GeSc2Se2Te2, two-dimensional crystal, both in-plane lattice constants changed by +0.5% by PBEsol → calculated electronic band gap 0.0 eV
Hg3SeTe2 (No. 156), using the Cd3SeTe2 cell parameters by PET-OMAD-S (machine-learned potential) → VRH shear modulus G 11.28 GPa, Young's modulus (Voigt–Reuss–Hill average) 31.30 GPa, elastic modulus C11 65.92 GPa, elastic modulus C12 37.85 GPa, elastic modulus C13 33.90 GPa, elastic modulus C33 72.61 GPa
Mo3W (No. 10), (001) in-plane biaxial strain of +1.5% by LDA → near-Fermi-level density of states (DOS, window half-width ≈ 0.2 eV) 0.599 states/eV per atom
2H-SiC (No. 186), (0001) in-plane biaxial strain of +1.5% by PBEsol → min. optical phonon freq. at Γ (imag. as negative) 253.9 1/cm
Ag3PS4 (Pmn21) by r2SCAN → formation energy -0.3 eV/atom
YSb5O12 (R-3m) by PBE (remark: doubtful: it includes the strain energy of another functional's geometry) → formation energy -1.4 eV/atom
TiCdPAs (No. 160), (0001) in-plane biaxial strain of +2% by LDA (remark: without LO-TO splitting) → highest Γ-point phonon frequency 425 1/cm
B1 ZrN by r2SCAN → near-Fermi-level density of states (DOS, window half-width ≈ 0.2 eV) 0.327 states/eV per atom, average band velocity magnitude at EF 10.39 10⁵ m/s
Pt3Mn4Si (No. 5) by PBE → volume 15 Å³ per atom
PdFe2 (P63/mmc) by SevenNet-l3i5 (machine-learned potential) → formation energy 0.1 eV/atom
Al2ScYN4 (No. 123) by LDA (remark: doubtful: it includes the strain energy of another functional's geometry) → formation energy -1.6 eV/atom
GaInLu2O6 (No. 187) by PBE → directionally averaged hole effective mass (harmonic mean) 1.268 m_e